Simulation summary

With TASK, we obtain for a Zn vacancy near the a-Al$_2$O$_3$/a-InGaZn$_4$O$_7$ heterojunction (2.4 Å into the a-InGaZn$_4$O$_7$ from interface 1) (remark: one site in one model; one charge is only metastable; the glass itself may hold the carrier; includes a wider rearrangement of the stack; the same calculation in HSE06 missed its lab check) a thermodynamic transition level ε(0/-2) relative to the valence band maximum of amorphous InGaZn$_4$O$_7$ of -0.40 eV. With BEEF-vdW on rev-vdW-DF2 geometries, we obtain for an ordered monolayer of the thiol C12H26S (R-SH → RS* + ½ H2, R = dodecyl) on clean copper (111) surface (surface density 5.21 molecules per nm², 2 in each cell) (remark: not checked against measurements; without the metal adatoms that real thiolates bind) a monolayer formation energy per molecule from the uncoated substrate and the vapor (negative values favorable) of -1.28 eV. Calculations on a freestanding Hf$_{0.5}$Zr$_{0.5}$O$_2$ membrane with (010) faces and 6 cation layers, derived from the monoclinic P21/c polymorph (alternating Hf and Zr planes, bare surfaces) with r2SCAN+rVV10 (remark: not checked against measurements) yield a surface energy per unit area (mean of both faces) of 1.69 J m-2, an energy difference E − E$_m$ (m: bulk monoclinic P21/c phase) of 466.4 meV per cation and a vacuum-level difference ΔE$_{vac}$ between the two sides (absolute value) of 0.02 eV. With a collision-limit estimate on ωB97M-V//PBE0-D3(BJ) with Lindemann falloff, we obtain for the gas-phase reaction Ti(CH3)Cl3 → Ti(CH3)Cl2 + Cl (remark: not checked against measurements) a log k upper limit (base 10, k in s⁻¹) at 300 °C and 100 Pa N$_2$ of -18.3.